DFT results

[HSE] Co-Pt compound CoPt5 (space group #65), (010) face, film 5.8 angstroms in thickness: theoretical band gap = 0.00 eV
[GGA-PBEsol] Hf2Co6B (hafnium cobalt boride) (space group #225), (111) face, film 12.9 angstroms in thickness: magnetic moment = 0.34 μB per atom
[r2SCAN-L] V4SnC2Se (space group #187), point defect P_C, sublattice concentration 1/8: density of states within about 0.4 eV of the Fermi level = 0.742 states/eV per atom
[r2SCAN+SOC] Cu2CdSiS4 (space group #121): hole mass (harmonic mean over directions) = 0.651 m_e
[HSE] Co-Pt-Ni compound CoPt4Ni4 (space group #139), (100) face, film 11.9 angstroms in thickness: theoretical band gap = 0.00 eV
[GGA-PBEsol] RbBeI3 (rubidium beryllium iodide) (space group #12), (001) face, film 12.0 angstroms in thickness: electron affinity = 1.69 eV
[SevenNet-0 (machine-learned potential)] Ba2Au (space group Fd-3m) (remark: without LO-TO splitting): highest zone-center phonon = 92 cm⁻¹
[SevenNet-l3i5 (machine-learned potential)] ScBiSe3 (scandium bismuth selenide) (space group #11): formation energy = -1.04 eV per atom
[PBEsol+DMFT] CrP2 (chromium phosphide) (space group #12): theoretical band gap = 0.00 eV
[MS1] Mg2VO3 (space group Immm): theoretical widest gap near the Fermi level = 1.963 eV, theoretical gap between filled and empty levels = 1.963 eV
[r2SCAN+D3(BJ)-ATM] MgZrO3 (space group R-3), (10-11) surface, 8.8 Å film: theoretical smallest direct gap = 4.474 eV
[r²SCAN] ordered CoGa0.75Al0.25 (110) (space group #123), film 8.0 angstroms in thickness: density of states within about 0.2 eV of the Fermi level = 0.640 states/eV per atom
[HSE12s] Hf2Zr3C2N3 (space group I4/mmm): theoretical band gap = 0.00 eV
[GGA-PBEsol] LaRu2GeP (space group I4mm): lowest optical phonon at the zone centre (negative if imaginary) = 116.1 cm⁻¹
[MACE-MPA-0 (machine-learned potential)] Fe-Co-Ni compound FeCo7Ni2 (space group #156): bulk modulus = 189 GPa
[HSE] Ba-Ca-Zn compound BaCaZn (space group #12), (010) face, film 8.8 angstroms in thickness (remark: doubtful: it includes the strain energy of another functional's geometry): surface energy = 0.41 J/m²
[GGA-PBEsol] ordered In0.625Al0.375As0.5Sb0.5 (space group #160), point defect Ge_Sb (site 4 of 4), sublattice concentration 1/12 (remark: doubtful: it relaxed to a cell whose proportions differ from the given one's by over 8%): substitution energy = 0.65 eV
[HISS] AgGaTe2 (silver gallium telluride) (space group #14), (010) face, film 8.2 angstroms in thickness: theoretical band gap = 2.24 eV; vs experimental value: bulk AgGaTe2 (chalcopyrite, I-42d): band gap 1.35 eV
[HSE] InGaNAs (010) (space group #8), film 3.7 angstroms in thickness: theoretical smallest direct gap = 2.356 eV
[GGA-PBEsol] Cd3Pb2Sn3S8 (cadmium lead tin sulfide) (space group #25): volume = 22.7 Å³ per atom
[LDA] Ni2Al2Se5 (nickel aluminum selenide) (space group #164), 2D form, 1-layer-thick film (remark: not the ground state; doubtful): work function = 4.17 eV
[GGA-PBEsol] ZrAsS (space group Immm), (100) surface, 3.6 Å film: surface energy = 1.04 J/m²
[r2SCAN+D3(BJ)+SOC] HgGa2Po4 (space group #121), point defect Zn_Ga, sublattice concentration 1/10 (remark: doubtful: it includes the strain energy of another functional's geometry): substitution energy = -0.07 eV
[optB88-vdW] Ta2MoSe4Te2 (space group #156): density of states within about 0.4 eV of the Fermi level = 0.599 states/eV per atom